Calculated properties

crystal, symmetry, case, theory, result
ThOHBr, R-3m, -, rVV10, volume 18 Å³/atom
Pb3MgSe2Te2, R3m, +1% biaxial strain in the (10-10) plane, DSH+SOC, computed band gap 0.4 eV
NaPd2H, Fd-3m, -, PBEsol, bulk modulus 79 GPa
RbCuSeTe2, C2/c, on the lattice of RbAuSeTe2, r²SCAN, lowest optical phonon at the zone centre (negative if imaginary) 15.78 cm⁻¹